Calculated properties

Calculations on *Rh(CH2CHCHCH2) → *Rh(CH2CHCHCH) + *H over Rh(111) with harmonic transition-state theory on RPBE//rev-vdW-DF2 yield a log10(k1/s⁻¹), forward step, T = 200 °C of 7.4, a log10(k1/s⁻¹), forward step, T = 300 °C of 8.3, a log10(k1/s⁻¹), forward step, T = 400 °C of 8.9 and a log10 of the backward rate constant in site⁻¹ s⁻¹ at 300 °C and unit coverages of 8.8. With harmonic transition-state theory on r2SCAN+rVV10//rev-vdW-DF2, we obtain for the reaction NH3* → NH2* + H* on Ru(0001) precovered with 1.9 acac per nm² (1.59 nm² cell, acac: acetylacetonate) (remark: the same calculation in rev-vdW-DF2 missed its lab check on clean surfaces' barriers; the barrier may be too high, as the path starts above the reactants' lowest state) a log10(k1/s⁻¹), forward step, T = 200 °C of -2.9, a log10(k1/s⁻¹), forward step, T = 300 °C of 0.1, a log10(k1/s⁻¹), forward step, T = 400 °C of 2.2 and a log10 of the backward rate constant in site⁻¹ s⁻¹ at 300 °C and unit coverages of 1.0. Calculations on the reaction Ir(acac)2* + H* → Ir(acac)* + Hacac* on Ir(111) (Hacac: acetylacetone (enol), acac: acetylacetonate) with harmonic transition-state theory on RPBE//rev-vdW-DF2 (remark: the saddle is only one stage's, and another may be higher; the barrier may be too low, as DFT didn't follow the whole path; DFT didn't follow the whole path) yield a log10(kf/s⁻¹) at 200 °C, per site at unit coverages of 2.7, a log10(kf/s⁻¹) at 300 °C, per site at unit coverages of 4.4, a log10(kf/s⁻¹) at 400 °C, per site at unit coverages of 5.7 and a log10 of the backward rate constant in site⁻¹ s⁻¹ at 300 °C and unit coverages of 2.7. Calculations on the dissociation of SiH3OCH(CH2N(CH3)2)(CH3)* into SiH2OCH(CH2N(CH3)2)(CH3)* and H* on Ni/Si-terminated NiSi(111) with harmonic transition-state theory on rev-vdW-DF2 (remark: this method missed its lab check on barriers; the saddle has no imaginary mode on a rigid slab; it probably has a faster way to split; DFT didn't follow the whole path) yield a log10(k1/s⁻¹), forward step, T = 200 °C of 3.6, a log10(k1/s⁻¹), forward step, T = 300 °C of 5.2, a log10(k1/s⁻¹), forward step, T = 400 °C of 6.3, a log10 of the backward rate constant in site⁻¹ s⁻¹ at 300 °C and unit coverages of -3.3 and a log10 of the reactive sticking coefficient at 300 °C of -3.5. With harmonic transition-state theory on RPBE//rev-vdW-DF2, we obtain for the decomposition of H2O* to OH* and H* on the Sc/Si-terminated (010) surface of ScSi indexed with c < a < b a log10(k1/s⁻¹), forward step, T = 200 °C of 7.6, a log10(k1/s⁻¹), forward step, T = 300 °C of 8.5, a log10(k1/s⁻¹), forward step, T = 400 °C of 9.1, a log10 of the backward rate constant in site⁻¹ s⁻¹ at 300 °C and unit coverages of -2.7 and a log10 of the reactive sticking coefficient at 300 °C of -2.5. With harmonic transition-state theory on rev-vdW-DF2, we obtain for SiClF3(ads) → SiClF2(ads) + F(ads) on Si-terminated PtSi(011) (axes b < a < c) (remark: this method missed its lab check on barriers) a log10(k1/s⁻¹), forward step, T = 200 °C of 2.6, a log10(k1/s⁻¹), forward step, T = 300 °C of 4.3, a log10(k1/s⁻¹), forward step, T = 400 °C of 5.4, a log10 of the backward rate constant in site⁻¹ s⁻¹ at 300 °C and unit coverages of -5.3 and a log10 of the reactive sticking coefficient at 300 °C of -9.4. Calculations on CH3CCHCCH3(a) → CH3CCHCCH2(a) + H(a) on the Al-terminated (001) face of θ-CuAl2 with harmonic transition-state theory on rev-vdW-DF2 (remark: this method missed its lab check on barriers) yield a log10(k1/s⁻¹), forward step, T = 200 °C of 2.0, a log10(k1/s⁻¹), forward step, T = 300 °C of 3.9, a log10(k1/s⁻¹), forward step, T = 400 °C of 5.2 and a log10 of the backward rate constant in site⁻¹ s⁻¹ at 300 °C and unit coverages of 3.9. With harmonic transition-state theory on optB88-vdW//rev-vdW-DF2, we obtain for the reaction of adsorbed HF with adsorbed O to form adsorbed OH and adsorbed F on molybdenum (110) (remark: the same calculation in rev-vdW-DF2 missed its lab check on barriers) a log10(kf/s⁻¹) at 200 °C, per site at unit coverages of 12.5, a log10(kf/s⁻¹) at 300 °C, per site at unit coverages of 12.3, a log10(kf/s⁻¹) at 400 °C, per site at unit coverages of 12.2 and a log10 of the backward rate constant in site⁻¹ s⁻¹ at 300 °C and unit coverages of 8.6. With harmonic transition-state theory on r2SCAN+rVV10//rev-vdW-DF2, we obtain for the fragmentation of adsorbed CHCC into CH and C2 adspecies on Al-terminated Al3Ta(110) (remark: the same calculation in rev-vdW-DF2 missed its lab check on barriers) a log10(k1/s⁻¹), forward step, T = 200 °C of -8.3, a log10(k1/s⁻¹), forward step, T = 300 °C of -4.5, a log10(k1/s⁻¹), forward step, T = 400 °C of -1.9 and a log10 of the backward rate constant in site⁻¹ s⁻¹ at 300 °C and unit coverages of 8.0. With harmonic transition-state theory on r2SCAN+rVV10//rev-vdW-DF2, we obtain for the reaction CCHCHO* + O* → CCHCO* + OH* on Cu(111) (remark: the same calculation in rev-vdW-DF2 missed its lab check on barriers) a log10(kf/s⁻¹) at 200 °C, per site at unit coverages of 1.4, a log10(kf/s⁻¹) at 300 °C, per site at unit coverages of 3.7, a log10(kf/s⁻¹) at 400 °C, per site at unit coverages of 5.3 and a log10 of the backward rate constant in site⁻¹ s⁻¹ at 300 °C and unit coverages of 4.8. Calculations on the reaction AlH(CH3)2Cl* → AlH(CH3)Cl* + CH3* on Al/Rh-terminated RhAl(110) with harmonic transition-state theory on RPBE//rev-vdW-DF2 (remark: a bond is so stretched that an adsorbate may be little more than its pieces; only an estimate, as no saddle converged) yield a log10(k1/s⁻¹), forward step, T = 200 °C of 12.8, a log10(k1/s⁻¹), forward step, T = 300 °C of 12.8 and a log10(k1/s⁻¹), forward step, T = 400 °C of 12.7. With harmonic transition-state theory on r2SCAN+rVV10//rev-vdW-DF2, we obtain for the bond scission of adsorbed SiH3SiH2SiH2 that gives SiH2SiH2* and SiH3* on Si-terminated WSi2(112) with the tetragonal crystal structure (remark: the same calculation in rev-vdW-DF2 missed its lab check on barriers) a log10(k1/s⁻¹), forward step, T = 200 °C of 5.1, a log10(k1/s⁻¹), forward step, T = 300 °C of 6.4, a log10(k1/s⁻¹), forward step, T = 400 °C of 7.3 and a log10 of the backward rate constant in site⁻¹ s⁻¹ at 300 °C and unit coverages of -2.8. With harmonic transition-state theory on optB88-vdW//rev-vdW-DF2, we obtain for the reaction Ta((CH3)3CNH)(NH2)* → Ta(NH2)* + (CH3)3CNH* on N-terminated ε-TaN(10-11) (remark: the same calculation in rev-vdW-DF2 missed its lab check on barriers) a log10(k1/s⁻¹), forward step, T = 200 °C of 6.2, a log10(k1/s⁻¹), forward step, T = 300 °C of 7.4, a log10(k1/s⁻¹), forward step, T = 400 °C of 8.3 and a log10 of the backward rate constant in site⁻¹ s⁻¹ at 300 °C and unit coverages of 7.7. Calculations on the reaction Al(N(CH3)2)2(EtCp)* → Al(N(CH3)2)(EtCp)* + N(CH3)2* on Al-terminated RuAl(100) with harmonic transition-state theory on r2SCAN+rVV10//rev-vdW-DF2 (remark: the same calculation in rev-vdW-DF2 missed its lab check on barriers) yield a log10(k1/s⁻¹), forward step, T = 200 °C of 3.2, a log10(k1/s⁻¹), forward step, T = 300 °C of 5.0, a log10(k1/s⁻¹), forward step, T = 400 °C of 6.3, a log10 of the backward rate constant in site⁻¹ s⁻¹ at 300 °C and unit coverages of 9.2 and a log10 of the reactive sticking coefficient at 300 °C of 0.0. With harmonic transition-state theory on rev-vdW-DF2, we obtain for the reaction Ti(NH2)CpCl2* + H* → Ti(NH2)CpCl* + HCl* on N/Ti-terminated TiN(100) (remark: this method missed its lab check on barriers; only an estimate, as no saddle converged; a reactant or product has no intact minimum) a log10(kf/s⁻¹) at 200 °C, per site at unit coverages of -14.0, a log10(kf/s⁻¹) at 300 °C, per site at unit coverages of -9.0 and a log10(kf/s⁻¹) at 400 °C, per site at unit coverages of -5.5. With harmonic transition-state theory on optB88-vdW//rev-vdW-DF2, we obtain for SiH3CH3* → CH3* + SiH3* on Si-terminated C54-TiSi2(111) (remark: the same calculation in rev-vdW-DF2 missed its lab check on barriers) a log10(k1/s⁻¹), forward step, T = 200 °C of 2.4, a log10(k1/s⁻¹), forward step, T = 300 °C of 4.0, a log10(k1/s⁻¹), forward step, T = 400 °C of 5.2, a log10 of the backward rate constant in site⁻¹ s⁻¹ at 300 °C and unit coverages of 5.9 and a log10 of the reactive sticking coefficient at 300 °C of -8.2. Calculations on the reaction of adsorbed Nb(CH3)3Cl2 with adsorbed H to form adsorbed Nb(CH3)2Cl2 and adsorbed CH4 on the Si-terminated (10-12) facet of NbSi2 with harmonic transition-state theory on RPBE//rev-vdW-DF2 yield a log10(kf/s⁻¹) at 200 °C, per site at unit coverages of 6.0, a log10(kf/s⁻¹) at 300 °C, per site at unit coverages of 7.4 and a log10(kf/s⁻¹) at 400 °C, per site at unit coverages of 8.3. With harmonic transition-state theory on r2SCAN+rVV10//rev-vdW-DF2, we obtain for the reaction ScI* → Sc* + I* on Al/Sc-terminated Al3Sc(111) precovered with 13.8 Al per nm² (1.16 nm² cell) (remark: the same calculation in rev-vdW-DF2 missed its lab check on clean surfaces' barriers; the saddle has no imaginary mode on a rigid slab) a log10(k1/s⁻¹), forward step, T = 200 °C of 0.3, a log10(k1/s⁻¹), forward step, T = 300 °C of 2.4, a log10(k1/s⁻¹), forward step, T = 400 °C of 4.0 and a log10 of the backward rate constant in site⁻¹ s⁻¹ at 300 °C and unit coverages of 12.2. Calculations on the dissociation step Mo(NH)(CO)2(ad) → Mo(NH)(CO)(ad) + CO(ad) on β-Mo2N(001) with mixed Mo/N termination with harmonic transition-state theory on rev-vdW-DF2 (remark: this method missed its lab check on barriers) yield a log10(k1/s⁻¹), forward step, T = 200 °C of 7.6, a log10(k1/s⁻¹), forward step, T = 300 °C of 8.4, a log10(k1/s⁻¹), forward step, T = 400 °C of 9.0 and a log10 of the backward rate constant in site⁻¹ s⁻¹ at 300 °C and unit coverages of 8.1. With harmonic transition-state theory on rev-vdW-DF2, we obtain for the reaction SiH2Cl2* → SiH2Cl* + Cl* on Ru/Si-terminated CsCl-type RuSi(110) (remark: this method missed its lab check on barriers; it probably has a faster way to split) a log10(k1/s⁻¹), forward step, T = 200 °C of 3.0, a log10(k1/s⁻¹), forward step, T = 300 °C of 4.7, a log10(k1/s⁻¹), forward step, T = 400 °C of 5.9, a log10 of the backward rate constant in site⁻¹ s⁻¹ at 300 °C and unit coverages of 6.8 and a log10 of the reactive sticking coefficient at 300 °C of 0.0. Calculations on the reaction CH3* → CH2* + H* on W(110) with harmonic transition-state theory on RPBE//rev-vdW-DF2 yield a log10(k1/s⁻¹), forward step, T = 200 °C of 8.0, a log10(k1/s⁻¹), forward step, T = 300 °C of 9.0, a log10(k1/s⁻¹), forward step, T = 400 °C of 9.7 and a log10 of the backward rate constant in site⁻¹ s⁻¹ at 300 °C and unit coverages of 4.5. With harmonic transition-state theory on optB88-vdW//rev-vdW-DF2, we obtain for the reaction CH3* → CH2* + H* on Si-terminated NiSi2(111) (remark: the same calculation in rev-vdW-DF2 missed its lab check on barriers) a log10(k1/s⁻¹), forward step, T = 200 °C of -6.6, a log10(k1/s⁻¹), forward step, T = 300 °C of -3.3, a log10(k1/s⁻¹), forward step, T = 400 °C of -1.0 and a log10 of the backward rate constant in site⁻¹ s⁻¹ at 300 °C and unit coverages of 5.3. Calculations on the reaction Ni(CH2CHCH)(Cp)* → Ni(Cp)* + CH2CHCH* on Ni-terminated δ-Ni2Si(100) (axes b < a < c) with harmonic transition-state theory on rev-vdW-DF2 (remark: this method missed its lab check on barriers) yield a log10(k1/s⁻¹), forward step, T = 200 °C of 9.3, a log10(k1/s⁻¹), forward step, T = 300 °C of 10.0, a log10(k1/s⁻¹), forward step, T = 400 °C of 10.5 and a log10 of the backward rate constant in site⁻¹ s⁻¹ at 300 °C and unit coverages of 10.3. Calculations on CH2CNH* → CH2CN* + H* on the Si-terminated TaSi2(10-12) surface with harmonic transition-state theory on rev-vdW-DF2 (remark: this method missed its lab check on barriers) yield a log10(k1/s⁻¹), forward step, T = 200 °C of 2.1, a log10(k1/s⁻¹), forward step, T = 300 °C of 4.1, a log10(k1/s⁻¹), forward step, T = 400 °C of 5.5, a log10 of the backward rate constant in site⁻¹ s⁻¹ at 300 °C and unit coverages of 4.5 and a log10 of the reactive sticking coefficient at 300 °C of 0.0.